rev-vdW-DF2 run on hydroxylated α-cristobalite SiO2(101) (single silanols, 4.9 OH/nm²), band of the Si-O stretch of OH bonded to Si (2 modes per cell) at the reacting site after the step Ge-O-H* + Hf(NMe2)4 → Ge-O-Hf(NMe2)3* + HNMe2 (earlier: GeCl4 binds at O-H and loses Cl as HCl, then H2O replaces the grafted group's Cl with OH, releasing HCl (three times)), lateral cell size 1.6 nm² (remark: such values missed their lab check in r2SCAN+rVV10; the product may have lower forms) finished: harmonic band position averaged over modes with intensities as weights = 914 cm⁻¹
rev-vdW-DF2 run on bare Mo(110) surface, band of the antisymmetric deformation of CH3 bonded to C (the lower in wavenumber of 2 such; one mode per cell) at the reacting site after the step ZnEt2 → ZnEt* + Et*, lateral cell size 1.1 nm² (remark: such values missed their lab check in r2SCAN+rVV10; the product may have lower forms) finished: ν̃_harm = 1298 cm⁻¹